Crystal, Space group, Theory, Remark, Result
In2PbBr2I2, No. 12, HSE06, -, calculated smallest direct gap 1.980 eV
K3BAsP, Cc, r²SCAN, -, mean electronic relative permittivity 4.154; long-wavelength refractive index (mean over directions) 2.038
YTi2, No. 166, r²SCAN, doubtful, Drude plasma energy (along c) 2.454 eV
NbCu2Al, No. 99, LDA, -, density of states within about 0.2 eV of the Fermi level 0.338 states/eV per atom; mean Fermi velocity 6.050 10⁵ m/s